DFT-r2SCAN predicts that V4Pd5 (I4/mmm) has a formation energy of -0.2 eV/atom.